| Crystal | Space group | Theory | Result | lab value |
|---|---|---|---|---|
| PtGa | P213 | DFT (r2SCAN) | D_calc 14.77 g/cm3; decomposition energy ΔEd (compound minus competing phases) 32 meV/atom; cohesive energy of the solid 4.94 eV atom⁻¹; total density of states (TDOS) at EF 0.21 per eV per atom | - |
| Hg₂AgZr₅ | P4₂/mcm | DFT (r2SCAN) | D_calc 9.49 g/cm3; decomposition energy ΔEd (compound minus competing phases) 45 meV/atom; cohesive energy of the solid 4.18 eV atom⁻¹; total density of states (TDOS) at EF 0.79 per eV per atom | - |
| AlPt₂Ir₂Zr₂KAs₂ | R3̄m | DFT (r2SCAN) | D_calc 9.91 g/cm3; decomposition energy ΔEd (compound minus competing phases) 91 meV/atom; total density of states (TDOS) at EF 0.29 per eV per atom | - |
| KV3O8 | P21/m | DFT (r2SCAN) | D_calc 3.32 g/cm3; decomposition energy ΔEd (compound minus competing phases) -5 meV/atom; cohesive energy of the solid 5.66 eV atom⁻¹ | - |
| Nb6Tc7Al | R-3 | DFT (r2SCAN) | D_calc 9.59 g/cm3; decomposition energy ΔEd (compound minus competing phases) -5 meV/atom; cohesive energy of the solid 6.58 eV atom⁻¹; total density of states (TDOS) at EF 0.50 per eV per atom | - |
| Ni₆ZrSc | P6̄m2 | DFT (r2SCAN) | D_calc 8.01 g/cm3; decomposition energy ΔEd (compound minus competing phases) 31 meV/atom; cohesive energy of the solid 5.08 eV atom⁻¹; total density of states (TDOS) at EF 0.76 per eV per atom | - |
| MgV10Cu7 | Amm2 | DFT (r2SCAN) | D_calc 6.90 g/cm3; decomposition energy ΔEd (compound minus competing phases) 41 meV/atom; cohesive energy of the solid 4.19 eV atom⁻¹; total density of states (TDOS) at EF 0.68 per eV per atom | - |
| betaII-VLi₃O₄ | - | r²SCAN+rVV10 | D_calc 2.73 g/cm3; decomposition energy ΔEd (compound minus competing phases) -147 meV/atom; cohesive energy of the solid 5.22 eV atom⁻¹ | - |
| In₂MgSb₂Te | Cmc2₁ | r²SCAN+rVV10 | D_calc 5.02 g/cm3; decomposition energy ΔEd (compound minus competing phases) 74 meV/atom; cohesive energy of the solid 2.94 eV atom⁻¹ | - |
| Tl23Cu8MoIBr47 | P1 | r²SCAN+U+rVV10 | D_calc 6.51 g/cm3; decomposition energy ΔEd (compound minus competing phases) 20 meV/atom | - |
| GaCoB | Cmmm | DFT (r2SCAN) | D_calc 7.19 g/cm3; cohesive energy of the solid 4.71 eV atom⁻¹; total density of states (TDOS) at EF 0.349 per eV per atom | - |
| Mn₂Ge | P6₃/mmc | DFT (r2SCAN) | D_calc 7.01 g/cm3; decomposition energy ΔEd (compound minus competing phases) 29 meV/atom; cohesive energy of the solid 3.60 eV atom⁻¹; total density of states (TDOS) at EF 0.41 per eV per atom | - |
| Sc₂Te₃ | C2/m | r²SCAN+rVV10 | D_calc 5.23 g/cm3; decomposition energy ΔEd (compound minus competing phases) 49 meV/atom; cohesive energy of the solid 4.58 eV atom⁻¹ | Sc2Te3 (phase not stated): density 5.29 g/cm³, cohesive energy 4.38 eV per atom (heats of formation) |
| CrFe₈Ba₇As₁₆O₄₄ | Pm | r²SCAN+U | D_calc 4.56 g/cm3; decomposition energy ΔEd (compound minus competing phases) 25 meV/atom | - |
| LiMg6InTe8 | Imm2 | r²SCAN+rVV10 | D_calc 4.03 g/cm3; decomposition energy ΔEd (compound minus competing phases) 13 meV/atom; cohesive energy of the solid 3.14 eV atom⁻¹ | - |
| CdCaSe₂ | R3̄m | r²SCAN+rVV10 | D_calc 5.32 g/cm3; decomposition energy ΔEd (compound minus competing phases) 59 meV/atom; cohesive energy of the solid 3.70 eV atom⁻¹ | - |
| SiC | P6₃ | DFT (r2SCAN) | D_calc 3.18 g/cm3; decomposition energy ΔEd (compound minus competing phases) 38 meV/atom; cohesive energy of the solid 6.40 eV atom⁻¹ | SiC (hexagonal, P63mc): density 3.21 g/cm³ (293 K); SiC (phase not stated): cohesive energy 1230 kJ/mol (enthalpy of atomization) |
| AlRe₂Mg | P4mm | DFT (PBEsol) | D_calc 11.62 g/cm3; decomposition energy ΔEd (compound minus competing phases) 136 meV/atom; total density of states (TDOS) at EF 0.39 per eV per atom | - |
| V₂Sc₂O₇ | Fd3̄m | r²SCAN+U | D_calc 4.43 g/cm3; decomposition energy ΔEd (compound minus competing phases) 56 meV/atom | - |
| beta-PbO₂ | P4₂/mnm | DFT (r2SCAN) | D_calc 9.35 g/cm3; decomposition energy ΔEd (compound minus competing phases) -38 meV/atom; cohesive energy of the solid 3.76 eV atom⁻¹; total density of states (TDOS) at EF 0.05 per eV per atom | density 9.37 g/cm³ (tetragonal), cohesive energy 970.7 kJ/mol (298.15 K, atomisation enthalpy at 298 K) |
| W₃TeSe₅ | Cmc2₁ | r²SCAN+rVV10 | D_calc 9.18 g/cm3; cohesive energy of the solid 5.09 eV atom⁻¹ | - |
| MgCaC₃ | P2₁/m | r²SCAN+rVV10 | D_calc 2.62 g/cm3; decomposition energy ΔEd (compound minus competing phases) 96 meV/atom; cohesive energy of the solid 5.48 eV atom⁻¹ | - |
| Zr₂AsN₂ | C2/c | DFT (r2SCAN) | D_calc 5.95 g/cm3; decomposition energy ΔEd (compound minus competing phases) 38 meV/atom; cohesive energy of the solid 6.29 eV atom⁻¹ | - |
| IrMnB | Cmcm | DFT (r2SCAN) | D_calc 13.29 g/cm3; decomposition energy ΔEd (compound minus competing phases) 134 meV/atom; cohesive energy of the solid 5.78 eV atom⁻¹; total density of states (TDOS) at EF 0.63 per eV per atom | - |
| YBi3S6 | R-3m | r²SCAN+rVV10 | D_calc 5.80 g/cm3; decomposition energy ΔEd (compound minus competing phases) 53 meV/atom; cohesive energy of the solid 3.94 eV atom⁻¹ | - |
| Nb₆K₂P₃S₆ | P6₃/mcm | DFT (r2SCAN) | D_calc 4.59 g/cm3; decomposition energy ΔEd (compound minus competing phases) 12 meV/atom; cohesive energy of the solid 5.33 eV atom⁻¹; total density of states (TDOS) at EF 0.17 per eV per atom | - |
| Ir₃Ni₄Y₂Ba₂H₂ | C2/m | DFT (r2SCAN) | D_calc 7.65 g/cm3; cohesive energy of the solid 4.73 eV atom⁻¹; total density of states (TDOS) at EF 0.467 per eV per atom | - |
| GaLuO₃ | R3̄ | DFT (r2SCAN) | D_calc 8.44 g/cm3; decomposition energy ΔEd (compound minus competing phases) 121 meV/atom; cohesive energy of the solid 6.02 eV atom⁻¹ | GaLuO3 (phase not stated): density 8.8 g/cm³ |
| Ba4FeMo3O16 | P-4 | r²SCAN+U | D_calc 4.81 g/cm3; decomposition energy ΔEd (compound minus competing phases) 49 meV/atom | - |
| PdBaSi | P2₁3 | DFT (r2SCAN) | D_calc 6.00 g/cm3; decomposition energy ΔEd (compound minus competing phases) -111 meV/atom; cohesive energy of the solid 4.41 eV atom⁻¹; total density of states (TDOS) at EF 0.22 per eV per atom | - |
| TaTiN₃ | C2/m | r²SCAN+rVV10 | D_calc 7.51 g/cm3; decomposition energy ΔEd (compound minus competing phases) 181 meV/atom; cohesive energy of the solid 6.88 eV atom⁻¹ | - |
| BaMgSi | P4/nmm | r²SCAN+rVV10 | D_calc 3.75 g/cm3; decomposition energy ΔEd (compound minus competing phases) -95 meV/atom; cohesive energy of the solid 3.45 eV atom⁻¹; total density of states (TDOS) at EF 0.09 per eV per atom | density 3.81 g/cm³ (anti-PbFCl type, directly measured density) |